First-principles data

| Formula | Space group | System | Functional | Calculated smallest direct gap [eV] |
|---|---|---|---|---|
| calcium magnesium telluride Ca2MgTe3 | Immm | - | RS-DDH | 2.782 |
| ordered Sr5N2Se0.5S1.5 | P1 | -3% biaxial strain in the (010) plane, other dimensions held | GGA-PBEsol | 0.947 |
| YMoN3 | Ama2 | - | GGA-PBEsol | 1.248 |
| yttrium niobium vanadium oxide Y2NbVO8 | I-4m2 | - | HSE | 5.034 |